Computed values

When Mn2Pd5Cu in Cmmm (gap: HSE06) is calculated with r2SCAN, with independent particles, the thickness for an optical density of 3 at 193 nm is 68 nm, the film's refractive index n at 193 nm is 1.05 and the film's extinction coefficient k at 193 nm is 1.66.
When CoIn in P4/nmm (gap: HSE06) is calculated with PBEsol, with independent particles, the thickness for an optical density of 3 at 193 nm is 65 nm, the film's refractive index n at 193 nm is 0.53 and the film's extinction coefficient k at 193 nm is 1.81.
When PrMgPb in I4/mmm (gap: HSE06) is calculated with r2SCAN, with independent particles, the thickness for an optical density of 3 at 193 nm is 55 nm, the film's refractive index n at 193 nm is 0.75 and the film's extinction coefficient k at 193 nm is 2.09.
We ran r2SCAN, with independent particles on Co6InGa5 in P-3m1 (gap: HSE06) and found that its thickness for an optical density of 3 at 193 nm is 33 nm, its film's refractive index n at 193 nm is 2.43 and its film's extinction coefficient k at 193 nm is 3.07.
We ran r2SCAN, with independent particles on LiRuO2 in Pnnm (gap: HSE06) and found that its thickness for an optical density of 3 at 193 nm is 66 nm, its film's refractive index n at 193 nm is 2.39 and its film's extinction coefficient k at 193 nm is 1.57.
We ran PBEsol, with independent particles on Nb6Mo5Pt in Immm (gap: HSE06) and found that its thickness for an optical density of 3 at 193 nm is 37 nm, its film's refractive index n at 193 nm is 1.01 and its film's extinction coefficient k at 193 nm is 2.95.
We ran r2SCAN+U with the gap of HSE06, with independent particles on CuV2O6 (copper(II) metavanadate) in P-1 (gap: HSE06) and found that its thickness for an optical density of 3 at 193 nm is 89 nm, its film's refractive index n at 193 nm is 2.31 and its film's extinction coefficient k at 193 nm is 1.17.
We ran r2SCAN, with independent particles on Th4ZnGa3 in Amm2 (gap: HSE06) and found that its thickness for an optical density of 3 at 193 nm is 45 nm, its film's refractive index n at 193 nm is 1.59 and its film's extinction coefficient k at 193 nm is 2.38.
We ran r2SCAN+rVV10, with independent particles on Sc3Te2Se2 in C2/m (gap: HSE06) and found that its thickness for an optical density of 3 at 193 nm is 71 nm, its film's refractive index n at 193 nm is 1.87 and its film's extinction coefficient k at 193 nm is 1.50.
We ran r2SCAN, with independent particles on eta-Zr4Pd2O (gap: HSE06) and found that its thickness for an optical density of 3 at 193 nm is 54 nm, its film's refractive index n at 193 nm is 1.56 and its film's extinction coefficient k at 193 nm is 2.00.
When Sc4SiTe3 in P2/c (gap: HSE06) is calculated with r2SCAN, with independent particles, the thickness for an optical density of 3 at 193 nm is 59 nm, the film's refractive index n at 193 nm is 1.85 and the film's extinction coefficient k at 193 nm is 1.82.
We ran r2SCAN, with independent particles on LuHgIn in P63mc (gap: HSE06) and found that its thickness for an optical density of 3 at 193 nm is 55 nm, its film's refractive index n at 193 nm is 0.79 and its film's extinction coefficient k at 193 nm is 2.10.
We ran r2SCAN, with independent particles on Sc2Pt3Si2 in Pbam (gap: HSE06) and found that its thickness for an optical density of 3 at 193 nm is 53 nm, its film's refractive index n at 193 nm is 1.76 and its film's extinction coefficient k at 193 nm is 2.02.
When L21 Pd2ZrIn (gap: HSE06) is calculated with r2SCAN, with independent particles, the thickness for an optical density of 3 at 193 nm is 48 nm, the film's refractive index n at 193 nm is 1.19 and the film's extinction coefficient k at 193 nm is 2.29.
We ran r2SCAN, with independent particles on Ca2CuO3 (dicalcium cuprate) in Immm (gap: own) and found that its thickness for an optical density of 3 at 193 nm is 173 nm, its film's refractive index n at 193 nm is 2.00 and its film's extinction coefficient k at 193 nm is 0.61.
When Sc2SbTe in P63/mmc (gap: HSE06) is calculated with r2SCAN+rVV10, with independent particles, the thickness for an optical density of 3 at 193 nm is 53 nm, the film's refractive index n at 193 nm is 1.77 and the film's extinction coefficient k at 193 nm is 2.04.
When BiPtTe in P2_13 (gap: HSE06) is calculated with r2SCAN+rVV10, with independent particles, the thickness for an optical density of 3 at 193 nm is 54 nm, the film's refractive index n at 193 nm is 1.33 and the film's extinction coefficient k at 193 nm is 2.03.
When Co3InSn2 in P6/mmm (gap: HSE06) is calculated with PBEsol, with independent particles, the thickness for an optical density of 3 at 193 nm is 44 nm, the film's refractive index n at 193 nm is 1.40 and the film's extinction coefficient k at 193 nm is 2.46.
When Zr6CN3 in R3 (gap: HSE06) is calculated with r2SCAN, with independent particles, the thickness for an optical density of 3 at 193 nm is 55 nm, the film's refractive index n at 193 nm is 1.89 and the film's extinction coefficient k at 193 nm is 1.92.
We ran r2SCAN+rVV10, with independent particles on LaRhBi2 in P4/nmm (gap: HSE06) and found that its thickness for an optical density of 3 at 193 nm is 57 nm, its film's refractive index n at 193 nm is 1.66 and its film's extinction coefficient k at 193 nm is 1.88.
We ran r2SCAN, with independent particles on Ca2InGe2 in P4/mbm (gap: HSE06) and found that its thickness for an optical density of 3 at 193 nm is 59 nm, its film's refractive index n at 193 nm is 1.10 and its film's extinction coefficient k at 193 nm is 1.89.
We ran r2SCAN, with independent particles on YPt4 in Imma (gap: HSE06) and found that its thickness for an optical density of 3 at 193 nm is 52 nm, its film's refractive index n at 193 nm is 1.58 and its film's extinction coefficient k at 193 nm is 2.08.
When Bi6NbO12 in R-3 (gap: HSE06) is calculated with r2SCAN, with independent particles, the thickness for an optical density of 3 at 193 nm is 75 nm, the film's refractive index n at 193 nm is 2.16 and the film's extinction coefficient k at 193 nm is 1.41.
We ran r2SCAN+rVV10, with independent particles on Hf3CBi in Cmcm (gap: HSE06) and found that its thickness for an optical density of 3 at 193 nm is 49 nm, its film's refractive index n at 193 nm is 1.98 and its film's extinction coefficient k at 193 nm is 2.17.